[binary-encounter-Bethe (BEB) theory on Hartree-Fock orbitals with an ωB97M-V threshold] gaseous RhOF2, name: difluorooxorhodium (remark: not checked against measurements): total electron-impact ionization cross section at 12 eV = 0.00828 Å², total electron-impact ionization cross section at 15 eV = 0.131 Å²
[binary-encounter-Bethe (BEB) theory on G0W0 levels//ωB97X-D3(BJ)] gaseous PdCl2, name: palladium dichloride (remark: not checked against measurements): total electron-impact ionization cross section at 12 eV = 0.241 Å², total electron-impact ionization cross section at 15 eV = 1.98 Å², total electron-impact ionization cross section at 20 eV = 4.98 Å², total electron-impact ionization cross section at 30 eV = 8.80 Å², total electron-impact ionization cross section at 50 eV = 11.8 Å², total electron-impact ionization cross section at 70 eV = 12.4 Å²
[binary-encounter-Bethe (BEB) theory on G0W0 levels//ωB97X-D3(BJ)] gaseous SnCl(OH), name: chloro(hydroxo)tin (remark: not checked against measurements): total electron-impact ionization cross section at 12 eV = 0.363 Å², total electron-impact ionization cross section at 15 eV = 1.79 Å², total electron-impact ionization cross section at 20 eV = 4.08 Å², total electron-impact ionization cross section at 30 eV = 6.99 Å², total electron-impact ionization cross section at 50 eV = 9.17 Å², total electron-impact ionization cross section at 70 eV = 9.50 Å²
[binary-encounter-Bethe (BEB) theory on G0W0 levels//ωB97X-D3(BJ)] gaseous Mg(NCO)2, name: bis(isocyanato)magnesium (remark: not checked against measurements): total electron-impact ionization cross section at 12 eV = 0.296 Å², total electron-impact ionization cross section at 15 eV = 1.24 Å², total electron-impact ionization cross section at 20 eV = 3.57 Å², total electron-impact ionization cross section at 30 eV = 7.19 Å², total electron-impact ionization cross section at 50 eV = 10.5 Å², total electron-impact ionization cross section at 70 eV = 11.6 Å²
[binary-encounter-Bethe (BEB) theory on G0W0 levels//ωB97X-D3(BJ)] gaseous SiOCl2, name: dichlorooxosilicon (remark: not checked against measurements): total electron-impact ionization cross section at 12 eV = 0.0428 Å², total electron-impact ionization cross section at 15 eV = 0.889 Å², total electron-impact ionization cross section at 20 eV = 3.34 Å², total electron-impact ionization cross section at 30 eV = 6.82 Å², total electron-impact ionization cross section at 50 eV = 9.80 Å², total electron-impact ionization cross section at 70 eV = 10.5 Å²
[binary-encounter-Bethe (BEB) theory on G0W0 levels//ωB97X-D3(BJ)] gaseous CHBr3, name: tribromomethane (remark: not checked against measurements): total electron-impact ionization cross section at 12 eV = 0.739 Å², total electron-impact ionization cross section at 15 eV = 3.11 Å², total electron-impact ionization cross section at 20 eV = 6.87 Å², total electron-impact ionization cross section at 30 eV = 11.5 Å², total electron-impact ionization cross section at 50 eV = 14.7 Å², total electron-impact ionization cross section at 70 eV = 14.9 Å²
[binary-encounter-Bethe (BEB) theory on G0W0 levels//ωB97X-D3(BJ)] gaseous AlCl3(C2H4), name: trichloro(ethylene)aluminium (remark: not checked against measurements): total electron-impact ionization cross section at 12 eV = 0.116 Å², total electron-impact ionization cross section at 15 eV = 2.33 Å², total electron-impact ionization cross section at 20 eV = 6.73 Å², total electron-impact ionization cross section at 30 eV = 12.7 Å², total electron-impact ionization cross section at 50 eV = 17.3 Å², total electron-impact ionization cross section at 70 eV = 18.0 Å²
[binary-encounter-Bethe (BEB) theory on G0W0 levels//ωB97X-D3(BJ)] gaseous Si(O)H(OH), name: hydrido(hydroxo)oxosilicon (remark: not checked against measurements): total electron-impact ionization cross section at 12 eV = 0.0831 Å², total electron-impact ionization cross section at 15 eV = 0.651 Å², total electron-impact ionization cross section at 20 eV = 2.04 Å², total electron-impact ionization cross section at 30 eV = 4.17 Å², total electron-impact ionization cross section at 50 eV = 6.12 Å², total electron-impact ionization cross section at 70 eV = 6.70 Å²
[binary-encounter-Bethe (BEB) theory on G0W0 levels//ωB97X-D3(BJ)] gaseous PCl5, name: phosphorus pentachloride (remark: not checked against measurements): total electron-impact ionization cross section at 12 eV = 0.246 Å², total electron-impact ionization cross section at 15 eV = 2.60 Å², total electron-impact ionization cross section at 20 eV = 7.38 Å², total electron-impact ionization cross section at 30 eV = 13.9 Å², total electron-impact ionization cross section at 50 eV = 19.1 Å², total electron-impact ionization cross section at 70 eV = 19.9 Å²
[binary-encounter-Bethe (BEB) theory on G0W0 levels//ωB97X-D3(BJ)] gaseous HfCl3(NSi2H6), name: trichloro(disilylamido)hafnium (remark: not checked against measurements): total electron-impact ionization cross section at 12 eV = 0.203 Å², total electron-impact ionization cross section at 15 eV = 3.30 Å², total electron-impact ionization cross section at 20 eV = 9.58 Å², total electron-impact ionization cross section at 30 eV = 17.7 Å², total electron-impact ionization cross section at 50 eV = 23.6 Å², total electron-impact ionization cross section at 70 eV = 24.4 Å²
[binary-encounter-Bethe (BEB) theory on Hartree-Fock orbitals with an ωB97M-V threshold] gaseous FeH2, name: iron dihydride (remark: not checked against measurements): total electron-impact ionization cross section at 12 eV = 0.380 Å²
[binary-encounter-Bethe (BEB) theory on G0W0 levels//ωB97X-D3(BJ)] gaseous PO2I, name: iododioxophosphorus (remark: not checked against measurements): total electron-impact ionization cross section at 12 eV = 0.177 Å², total electron-impact ionization cross section at 15 eV = 1.28 Å², total electron-impact ionization cross section at 20 eV = 3.59 Å², total electron-impact ionization cross section at 30 eV = 6.84 Å², total electron-impact ionization cross section at 50 eV = 9.53 Å², total electron-impact ionization cross section at 70 eV = 10.1 Å²
[binary-encounter-Bethe (BEB) theory on G0W0 levels//ωB97X-D3(BJ)] gaseous i-C3F7I, name: heptafluoro-2-iodopropane (remark: not checked against measurements): total electron-impact ionization cross section at 12 eV = 0.370 Å², total electron-impact ionization cross section at 15 eV = 1.37 Å², total electron-impact ionization cross section at 20 eV = 3.70 Å², total electron-impact ionization cross section at 30 eV = 8.70 Å², total electron-impact ionization cross section at 50 eV = 14.0 Å², total electron-impact ionization cross section at 70 eV = 16.0 Å²
[binary-encounter-Bethe (BEB) theory on G0W0 levels//ωB97X-D3(BJ)] gaseous IrCl4, name: iridium tetrachloride (remark: not checked against measurements): total electron-impact ionization cross section at 12 eV = 0.331 Å², total electron-impact ionization cross section at 15 eV = 2.77 Å², total electron-impact ionization cross section at 20 eV = 7.53 Å², total electron-impact ionization cross section at 30 eV = 13.7 Å², total electron-impact ionization cross section at 50 eV = 18.5 Å², total electron-impact ionization cross section at 70 eV = 19.3 Å²
[binary-encounter-Bethe (BEB) theory on G0W0 levels//ωB97X-D3(BJ)] gaseous Si2HCl5, name: pentachlorodisilane (remark: not checked against measurements): total electron-impact ionization cross section at 12 eV = 0.161 Å², total electron-impact ionization cross section at 15 eV = 2.57 Å², total electron-impact ionization cross section at 20 eV = 8.30 Å², total electron-impact ionization cross section at 30 eV = 16.0 Å², total electron-impact ionization cross section at 50 eV = 21.7 Å², total electron-impact ionization cross section at 70 eV = 22.6 Å²
[binary-encounter-Bethe (BEB) theory on G0W0 levels//ωB97X-D3(BJ)] gaseous c-C5HF7, name: 1,3,3,4,4,5,5-heptafluorocyclopentene (remark: not checked against measurements): total electron-impact ionization cross section at 12 eV = 0.00862 Å², total electron-impact ionization cross section at 15 eV = 0.342 Å², total electron-impact ionization cross section at 20 eV = 2.06 Å², total electron-impact ionization cross section at 30 eV = 6.80 Å², total electron-impact ionization cross section at 50 eV = 12.3 Å², total electron-impact ionization cross section at 70 eV = 14.7 Å²
[binary-encounter-Bethe (BEB) theory on G0W0 levels//ωB97X-D3(BJ)] gaseous Cl2, name: chlorine (remark: not checked against measurements): total electron-impact ionization cross section at 12 eV = 0.0845 Å², total electron-impact ionization cross section at 15 eV = 0.760 Å², total electron-impact ionization cross section at 20 eV = 2.41 Å², total electron-impact ionization cross section at 30 eV = 4.63 Å², total electron-impact ionization cross section at 50 eV = 6.42 Å², total electron-impact ionization cross section at 70 eV = 6.73 Å²
[binary-encounter-Bethe (BEB) theory on G0W0 levels//ωB97X-D3(BJ)] gaseous GeO(OH)2, name: dihydroxooxogermanium (remark: not checked against measurements): total electron-impact ionization cross section at 12 eV = 0.137 Å², total electron-impact ionization cross section at 15 eV = 0.815 Å², total electron-impact ionization cross section at 20 eV = 2.48 Å², total electron-impact ionization cross section at 30 eV = 5.08 Å², total electron-impact ionization cross section at 50 eV = 7.57 Å², total electron-impact ionization cross section at 70 eV = 8.36 Å²
[binary-encounter-Bethe (BEB) theory on G0W0 levels//ωB97X-D3(BJ)] gaseous Ti(CF3)(OMe)3, name: trimethoxo(trifluoromethyl)titanium (remark: not checked against measurements): total electron-impact ionization cross section at 12 eV = 0.372 Å², total electron-impact ionization cross section at 15 eV = 1.89 Å², total electron-impact ionization cross section at 20 eV = 6.13 Å², total electron-impact ionization cross section at 30 eV = 13.3 Å², total electron-impact ionization cross section at 50 eV = 20.2 Å², total electron-impact ionization cross section at 70 eV = 22.5 Å²
[binary-encounter-Bethe (BEB) theory on G0W0 levels//ωB97X-D3(BJ)] gaseous AlCl3(CO), name: carbonyltrichloroaluminium (remark: not checked against measurements): total electron-impact ionization cross section at 12 eV = 0.0328 Å², total electron-impact ionization cross section at 15 eV = 1.84 Å², total electron-impact ionization cross section at 20 eV = 5.43 Å², total electron-impact ionization cross section at 30 eV = 10.5 Å², total electron-impact ionization cross section at 50 eV = 14.5 Å², total electron-impact ionization cross section at 70 eV = 15.2 Å²
[binary-encounter-Bethe (BEB) theory on G0W0 levels//ωB97X-D3(BJ)] gaseous B(OMe)3, name: trimethoxyborane (remark: not checked against measurements): total electron-impact ionization cross section at 12 eV = 0.160 Å², total electron-impact ionization cross section at 15 eV = 1.31 Å², total electron-impact ionization cross section at 20 eV = 4.42 Å², total electron-impact ionization cross section at 30 eV = 9.52 Å², total electron-impact ionization cross section at 50 eV = 14.2 Å², total electron-impact ionization cross section at 70 eV = 15.6 Å²